Computed values

Task: estimate the MACE-MPA-0 (machine-learned potential) result for Y4Sc2AlInN8 [P1].
Answer: B_0 147 GPa

Task: estimate the PET-OMat-S (machine-learned potential) result for Ti2Co4AgAl [Cmmm].
Answer: B_0 158 GPa

Task: estimate the r²SCAN result for chalcopyrite silver gallium telluride.
Answer: B_0 47 GPa
Experimentally, it has a bulk modulus of 35.7 GPa (chalcopyrite).

Q: What does MACE-MPA-0 (machine-learned potential) give for ZrScAgHg5 [Amm2]?
A: The B_0 is 70 GPa.

Task: estimate the PET-OMAD-S (machine-learned potential) result for In4GaAlAs5P [Cm].
Answer: B_0 60 GPa

Q: What does PBEsol give for RbKNiF6 [F-43m]?
A: The B_0 is 21 GPa.

Q: What does PET-OMAD-S (machine-learned potential) give for half-Heusler lithium zinc phosphide?
A: The B_0 is 68 GPa.

Q: What does PET-OMat-S (machine-learned potential) give for Ga2Al4P3Sb3 [Pm]?
A: The B_0 is 58 GPa.

Q: What does MACE-MPA-0 (machine-learned potential) give for Sn2Ge2Te3Se [Cm]?
A: The B_0 is 26 GPa.

Task: estimate the PET-OMat-S+D3(BJ) (machine-learned potential) result for K8Se3S [Pm-3m].
Answer: B_0 17 GPa

Task: estimate the SevenNet-0 (machine-learned potential) result for CdMgAl4O8 [F-43m].
Answer: B_0 176 GPa

Task: estimate the PET-OMat-S (machine-learned potential) result for Fe2CoNi [I-4m2].
Answer: B_0 163 GPa

Task: estimate the PET-OMat-S (machine-learned potential) result for SnGeSeS3 [P1].
Answer: B_0 13 GPa

Q: What does SevenNet-0 (machine-learned potential) give for In4AlGa3N8 [Pm]?
A: The B_0 is 150 GPa.

Task: estimate the PET-OMat-S (machine-learned potential) result for In3Al2GaN6 [C2/m].
Answer: B_0 189 GPa

Task: estimate the PBE result for CaLa [Pm-3m].
Answer: B_0 27 GPa